Computed values

With r²SCAN, we obtain for Si-substituted Al site at the metastable Al-terminal θ-CuAl2(001)–Ta-terminal WC-type TaN(0001) coincidence-lattice interface (1 solute per 1.08 nm², 3:15 surface unit cell match, twist angle 15°, TaN strain 0.1% and -3.7%) (remark: not checked against measurements; an idealized interface, with no sites tried inside the TaN; the clean interface may be only metastable; the fracture surfaces are metastable; the host has moments that may be an artifact; the conductor would break within itself first) an E_seg,FS (substitutional site in bulk CuAl2, solute on the CuAl2 fracture surface, negative if favourable) of -0.82 eV.
Calculations on Ti substituting for Al at the coincidence interface of Al-terminated θ-CuAl2(001) with two sheets of graphene (one solute atom per 1.08 nm², matched at 3:20 surface cells, rotated by 15°, graphene strained by 3.5% and -0.4%) with r2SCAN+rVV10 (remark: not checked against measurements; an idealized interface, with no sites tried inside the graphene) yield an E_seg,FS (substitutional site in bulk CuAl2, solute on the CuAl2 fracture surface, negative if favourable) of 0.08 eV.